First-principles data

We ran HSE06 on r2SCAN geometries on an O atom (bonded to 4 Zn; 3.15 Å from the defect) at an O vacancy holding one H (charge +1; as H on metal; the missing O was bonded to 1 In, 1 Ga and 1 Zn; nearest metals Ga at 2.0 Å, Zn at 2.0 Å, In at 2.5 Å, Zn at 3.2 Å and In at 3.4 Å) in InGaZnO4 with an amorphous structure (remark: such values missed their lab check; a learned potential made the glass; the sign means little, as η is near 1) and found that its quadrupole coupling C_Q of ¹⁷O is -2.00 MHz.